DFT results

a free-standing (100) film of 6 cation layers cut from polar orthorhombic (Pca21) ZrO2, polar axis c, 1×2 cell, bare, doped with 2 Lu for Zr and 1 O vacancy per 51 Å² cell, dopants in the outermost cation layer | one-shot HSE06 on r2SCAN+rVV10 orbitals and geometries (remark: the same calculation in r2SCAN+rVV10 missed its lab check; the doped film is only metastable; the doped film is only metastable with the dopants in the middle; includes a rearrangement of a face with the dopants in the middle) | segregation energy of Lu from the film's middle, negative if favorable: -0.254 eV per Lu
freestanding AlN thin film with (10-10) orientation and 6 cation layers derived from the wurtzite structure (P63mc), 3×2 cell with bare faces: 1 Lu substituted for Al, 92 Å² cell, dopant layer = 2nd cation layer from the surface | PBEsol on r2SCAN+rVV10 geometries (remark: the same calculation in r2SCAN+rVV10 missed its lab check) | segregation energy of Lu from the film's middle, negative if favorable: -0.237 eV per Lu